Computed values

## tetragonal Mg2SiGeAs4 in #82
r2SCAN results
polycrystalline transverse sound velocity: 2.825 km s⁻¹
Debye temperature from elastic wave velocities: 325.3 K